Computed values

Compound & Space group & Theory & Stiffness coefficient c$_{46}$ [GPa] \\
\hline
yttrium manganate (YMnO$_3$) & P2$_1$/m & r2SCAN+U & 18.1 \\